Simulation summary

compound, case, theory, remark, additional specific resistance due to the solute [fΩ m²], Sharvin-corrected specific resistance [fΩ m²], mean electron reflection probability [%], Landauer conductance per unit area [×10¹⁵ S/m²]
Zn at the Σ9 (114)[1-10] symmetric tilt grain boundary in bcc Mo, "substituting for Mo, 4.75 solute atoms per nm²", LAK + Landauer transport, the same calculation in r2SCAN missed its lab check on pure metals' clean boundaries; may not be converged, 0.080, 1.04, 55.2, 0.5312